Task: estimate the r²SCAN result for a V_N–2F complex near the Al$_2$SiO$_5$/GaN(0001) interface (1.5 Å into the GaN from interface 1, the Ga face, (0001), of GaN against Al2SiO5) (remark: one site in one model; the defect moves or rebonds away from this site; not checked against measurements).
Answer: binding energy (positive if bound) relative to 2 separate atoms of interstitial F 5.1 Å into the GaN (Fermi level at the CBM of GaN) 5.04 eV